Calculated properties

formula; symmetry; theory; result
AmMnSe3; Cmcm; r²SCAN; "nearest neighbours (Mn–Se) 2.55 Å; nearest neighbours (Am–Se) 2.96 Å"
Rb2CeYS4; P2/m; r2SCAN+rVV10; "electrons per atom (filled shells, Rb 4p) 6.0; band centre from the valence band top (filled shells, Rb 4p) -11.98 eV; electrons per atom (filled shells, Ce 5d) 1.7; electrons per atom (filled shells, Ce 4f) 1.2; band centre from the valence band top (filled shells, Ce 4f) -0.34 eV; electrons per atom (filled shells, Y 4d) 1.7"
Al8B4O18; C2/m; r²SCAN; bulk modulus 158 GPa
C11H13CrNO5S; P-1; r2SCAN+rVV10; "mean Bader basin volume (N) 13.4 Å³; mean Bader basin volume (H) 6.0 Å³; mean Bader basin volume (Cr) 8.3 Å³; mean Bader basin volume (C) 9.9 Å³; mean Bader basin volume (O) 18.1 Å³; mean Bader basin volume (S) 20.4 Å³"
C7H6N2; P2_1; r2SCAN+rVV10; "shear modulus 7.6 GPa; Young's modulus 19.0 GPa; Poisson ratio 0.25; density 1.43 g/cm³; hydrostatic bulk modulus 12.5 GPa; universal anisotropy index 1.5"
Cs2La2S6U; C2/m; r2SCAN+rVV10 shifted to the HSE06 gap; "refractive index at 589 nm (perpendicular to the ab plane) 1.98; refractive index at 589 nm (at 6° from a) 2.12; refractive index at 589 nm (at 6° from b) 2.13"
Cr3NZn2; P4_132; r²SCAN; volume 12.0 Å³ per atom
C15 Al2Sc; -; r²SCAN; "nearest neighbours (Al–Al) 2.67 Å; nearest neighbours (Sc–Al) 3.13 Å"